DFT results

| crystal | symmetry | method | remark | tunneling resistance-area product (RA) at zero bias [log₁₀ of Ω cm²] |
|---|---|---|---|---|
| Mg$_{2}$OS | Pmmn, orthorhombic | Kwant, on bands from HSE06 with spin-orbit coupling | or more | 5 |